DFT results

When Al(CH$_{3}$)I$_{2}$* on γ-TiAl(110) with Al termination is calculated with detailed balance with unit sticking on r²SCAN+rVV10//rev-vdW-DF2 (remark: the same calculation in rev-vdW-DF2 missed its lab check on binding energies; some starts fell apart, so it may be short-lived; the slab's lower magnetic state isn't used), the log10 of the desorption rate constant in s⁻¹ (200 °C) is -3.3, the log10 of the desorption rate constant in s⁻¹ (300 °C) is 0.2 and the log10 of the desorption rate constant in s⁻¹ (400 °C) is 2.7.
We ran RPBE on Ti$_{3}$B$_{4}$ [#71] (remark: not checked against measurements) and found that its electron-phonon coupling constant λ is 0.216, its transport electron-phonon coupling constant λ_tr (along a) is 0.250, its transport electron-phonon coupling constant λ_tr (along b) is 0.237, its transport electron-phonon coupling constant λ_tr (along c) is 0.222 and its logarithmic average phonon energy ω_log is 43.6 meV.
We ran r²SCAN+rVV10 on C adatom on free-standing monolayer 2H-MoTe$_{2}$ (remark: the same atoms are lower as another defect; not checked against measurements) and found that its formation energy when neutral (from graphite) is 4.73 eV.
When B on the N site (BN) in gallium nitride (GaN) is calculated with r²SCAN with HSE06 band edges, the zero phonon line (hole capture at charge -1) is 1.79 eV, the relaxation energy (hole capture at charge -1) is 0.51 eV, the mean phonon energy (hole capture at charge -1) is 49 meV, the lower bound on the Huang Rhys factor (hole capture at charge -1) is 10.2, the classical barrier to nonradiative capture (hole capture at charge -1) is 0.81 eV and the emission width at 300 K (hole capture at charge -1) is 0.43 eV.
We ran DFT (r2SCAN) on a freestanding 1.04-nm-thick (100)-oriented thin film of ruthenium aluminide (RuAl) [#221] (thickness 7 atomic layers, two Al-terminated surfaces, plus an ordered top-side Cl adlayer, areal density 5.6 at./nm², T = 300 K, I ∥ [010], resolved by atomic-sphere weights) and found that its share of the ballistic conductance (layer 6 from the top, Ru) is 17.8 % and its share of the ballistic conductance (layer 7 from the top, Al) is 1.1 %.
We ran rev-vdW-DF2 on Ir(acac)(CO)2 adsorbed on Si-terminated IrSi(011) (axes b < a < c) (acac: acetylacetonate) (remark: this method missed its lab check on binding energies) and found that its harmonic free energy of adsorption at 10 Pa (200 °C) is -1.29 eV, its harmonic free energy of adsorption at 10 Pa (300 °C) is -0.98 eV and its harmonic free energy of adsorption at 10 Pa (400 °C) is -0.68 eV.
We ran DFT (LDA) on BaTiO$_{3}$ (perovskite) (biaxially strained (111) film, ε = 0%, space group R3m, pseudo-cubic frame with a ≤ b ≤ c) (remark: the same calculation in PBEsol on the r2SCAN+rVV10 structure missed its lab check; functionals give different space groups) and found that its optical permittivity along a is 6.31, its optical permittivity along b is 6.26 and its optical permittivity along c is 6.29.
When a vacuum-separated ZrO$_{2}$ (110) slab containing 8 cation layers and constructed from the monoclinic structure (space group P21/c) (bare slab subjected to a biaxial strain of -3%) is calculated with r²SCAN+rVV10 (remark: this method missed its lab check), the change from the bulk in the spacing between cation layers 1 and 2 (counted from the surface, mean of both faces) is -14.8 %, the change from the bulk in the spacing between cation layers 2 and 3 (counted from the surface, mean of both faces) is 7.5 %, the change from the bulk in the spacing between cation layers 3 and 4 (counted from the surface, mean of both faces) is -5.0 % and the change from the bulk in the spacing between cation layers 4 and 5 (counted from the surface, mean of both faces) is 3.0 %.
When wurtzite AlN doped with 4.17% Sc on the cation sites (fully relaxed, single Al$_{46}$Sc$_{2}$N$_{48}$ SQS, single domain) is calculated with DFT (LDA), the piezoelectric constant e33 is 1.75 C/m², the piezoelectric constant e31 is -0.68 C/m², the piezoelectric constant e15 is -0.36 C/m² and the piezoelectric constant e31,f of a clamped film is -1.28 C/m².
We ran scalar-relativistic r²SCAN on a pair of neutral Be and Ru atoms in vacuum (lowest electronic state obtained, classical binary collision, repulsive part of the potential only, beryllium on ruthenium at rest, incident energy in the lab frame) (remark: not checked against measurements) and found that its nuclear stopping cross section (at 109 eV) is 35.0 eV Å², its nuclear stopping cross section (at 327 eV) is 58.3 eV Å², its nuclear stopping cross section (at 1089 eV) is 87.4 eV Å² and its nuclear stopping cross section (at 3268 eV) is 109 eV Å².
When one Kr atom in Si$_{36}$F$_{8}$O$_{68}$ model of FSG (SiOF) containing 7 atom % F (min.-energy site, 1 cell, d(center–nearest atom) = 3.19 Å in pristine glass, min. contact d(Kr···O) = 3.27 Å) is calculated with PBE0-D3(BJ) on r²SCAN+rVV10 geometries (remark: not checked against measurements; the glass is a bond-switching model), the solution energy (from the free gas, negative if bound) is -0.26 eV.
We ran ωB97M-V/C-PCM//B3LYP-D4 on OH⁻-mediated Ge–Sn bond scission in the GeSn model cluster GeH$_{2}$(OH)-SnH$_{3}$ in water (3 additional explicit water molecules, 1 M etchant, direct pathway without adduct formation) (remark: this method missed its lab check) and found that its Gibbs energy of the reactant complex relative to the separated reactants (25 °C) is 12.6 kJ/mol, its Gibbs energy of the first transition state relative to the separated reactants (Ge-O forms, Ge-Sn breaks and H transfer, 25 °C) is 72.7 kJ/mol, its Gibbs energy of the intermediate relative to the separated reactants (with the bond broken and a new group on the center, 25 °C) is 9.3 kJ/mol, its Gibbs energy of the second transition state relative to the separated reactants (H transfer, 25 °C) is 62.1 kJ/mol and its Gibbs energy of the product complex relative to the separated reactants (25 °C) is 23.1 kJ/mol.